DFT results

PbFe2TiO6 [R3, #146], biaxial ε∥ = -0.5%, (0001) plane / DFT-PBEsol / max. atomic spin moment ms: 3.625 μB / strain energy: 0.643 meV/atom / average in-plane stress (tensile positive): -1.466 GPa
VCoNiSi6 [I4mm, #107], biaxial ε∥ = +3%, (001) plane / MACE-MPA-0 (machine-learned potential) / strain energy: 11.39 meV/atom / average in-plane stress (tensile positive): 4.556 GPa
Hf3ZrO8 [P-42m, #111], -2% uniaxial deformation along [001] / DFT (LDA) / computed band gap: 4.00 eV
Pb2ZrHfO6 [P4mm, #99] / TASK / computed minimum direct energy gap: 3.839 eV
RhCo [P-6m2, #187], biaxial ε∥ = +0.5%, (11-20) plane / DFT-PBEsol / ε⊥ (normal to the (11-20) plane): -0.327 %
W2Mo2Ge3Si5 [Pm, #6], +3% uniaxial deformation along [010] / DFT-PBEsol / strain energy: 15.45 meV/atom / uniaxial stress (+ tensile, − compressive): 11.67 GPa
Cs2LiIrC6N6 [Fm-3m, #225] / GLLB-SC / computed minimum direct energy gap: 8.281 eV
MnNiF4 [Cmmm, #65] / PET-OMat-S (machine-learned potential) (remark: without LO-TO splitting) / ω_max(Γ): 483 cm⁻¹
Pt2Cu3Al5 [P4/mmm], +1.5% biaxial strain in the (001) plane / DFT-r2SCAN (remark: doubtful) / mean density of states in a window of roughly ±0.2 eV centred on EF: 0.287 states/eV per atom / strain energy: 3.629 meV/atom
zincblende gallium bismuthide, biaxial ε∥ = -1%, (110) plane / PET-MAD-S 1.6 (machine-learned potential) / min. optical phonon freq. at Γ (imag. as negative): 188.4 cm⁻¹
NbTiS4 [Pmn21] / DFT-r2SCAN / enthalpy of formation: -1.24 eV per atom
Pt4Ni4Ge3Si5 [Pm, #6], +2.4% uniaxial deformation along [010] / DFT-PBEsol / maximum first-shell Ni–neighbour separation r_max: 2.863 Å / average transverse strain: -0.938 %